With r²SCAN+U, we obtain for Y3FeO6 (Cmc21) a 1D u_rms(Y) at 298 K of 0.065 Å, a 1D u_rms(Fe) at 298 K of 0.069 Å and a 1D u_rms(O) at 298 K of 0.078 Å. With DFT (r2SCAN), we obtain for NbYCa2O6 (P2_1/c, no. 14) a 1D u_rms(Ca) at 298 K of 0.090 Å, a 1D u_rms(Y) at 298 K of 0.067 Å, a 1D u_rms(Nb) at 298 K of 0.059 Å and a 1D u_rms(O) at 298 K of 0.090 Å. With r²SCAN+U, we obtain for WNiO4 (C2/m, no. 12) a 1D u_rms(Ni) at 298 K of 0.068 Å, a 1D u_rms(W) at 298 K of 0.060 Å and a 1D u_rms(O) at 298 K of 0.086 Å. With r²SCAN+rVV10, we obtain for Cs2LiScCl6 (R-3m) a 1D u_rms(Cs) at 298 K of 0.146 Å, a 1D u_rms(Li) at 298 K of 0.170 Å, a 1D u_rms(Sc) at 298 K of 0.111 Å and a 1D u_rms(Cl) at 298 K of 0.141 Å. With r²SCAN+U+rVV10, we obtain for NiO2 (P6_3mc, no. 186) a 1D u_rms(Ni) at 298 K of 0.075 Å and a 1D u_rms(O) at 298 K of 0.084 Å. With DFT (r2SCAN), we obtain for CuGeAsSe (R3m) a 1D u_rms(Cu) at 298 K of 0.118 Å, a 1D u_rms(Ge) at 298 K of 0.092 Å, a 1D u_rms(As) at 298 K of 0.090 Å and a 1D u_rms(Se) at 298 K of 0.099 Å. With DFT (r2SCAN), we obtain for SrCa3Cu2O6 (Cm) a 1D u_rms(Sr) at 298 K of 0.069 Å, a 1D u_rms(Ca) at 298 K of 0.077 Å, a 1D u_rms(Cu) at 298 K of 0.068 Å and a 1D u_rms(O) at 298 K of 0.084 Å. With r²SCAN+U, we obtain for Rb2Mn(SO4)2·6H2O (P21/c) a 1D u_rms(Rb) at 298 K of 0.172 Å, a 1D u_rms(Mn) at 298 K of 0.136 Å, a 1D u_rms(H) at 298 K of 0.196 Å, a 1D u_rms(S) at 298 K of 0.135 Å and a 1D u_rms(O) at 298 K of 0.168 Å. Calculations on La3NS3 (Pnma, no. 62) with DFT (r2SCAN) yield a 1D u_rms(La) at 298 K of 0.087 Å, a 1D u_rms(N) at 298 K of 0.091 Å and a 1D u_rms(S) at 298 K of 0.099 Å. Calculations on MnAg4Sb2S6 (P2_1/c, no. 14) with DFT (r2SCAN) yield a 1D u_rms(Ag) at 298 K of 0.178 Å, a 1D u_rms(Mn) at 298 K of 0.123 Å, a 1D u_rms(Sb) at 298 K of 0.111 Å and a 1D u_rms(S) at 298 K of 0.115 Å. With DFT (r2SCAN), we obtain for K3TbP2O8 (P2_1/m, no. 11) a 1D u_rms(K) at 298 K of 0.114 Å, a 1D u_rms(Tb) at 298 K of 0.077 Å, a 1D u_rms(P) at 298 K of 0.075 Å and a 1D u_rms(O) at 298 K of 0.107 Å. With DFT (r2SCAN), we obtain for Tb2GeB2O8 (Pbcn, no. 60) a 1D u_rms(Tb) at 298 K of 0.066 Å, a 1D u_rms(Ge) at 298 K of 0.062 Å, a 1D u_rms(B) at 298 K of 0.064 Å and a 1D u_rms(O) at 298 K of 0.075 Å.